DFT results

compound & symmetry & theory & remark & magnetic moment [μB/atom] \\
\hline
bromine mononitrate & P2₁2₁2₁ & r²SCAN+rVV10 & - & 0.00 \\
L12 TiPd₃ & - & r2SCAN & - & 0.00 \\
YMn3B2 & P6/mmm & r2SCAN & - & 1.13 \\
NH4PCl4 & P-1 & r²SCAN+D4 & - & 0.00 \\
CuCo2O4 & Imma & r2SCAN & the magnetic order is undecided & 0.00 \\
Ca₂Ni₃S₂ & R3̄m & r2SCAN & - & 0.00 \\
sulfur(II) bromide & P1̄ & r²SCAN+D4 & - & 0.00 \\
Tl₂TiO₃ & P2₁/m & PBE & - & 0.00 \\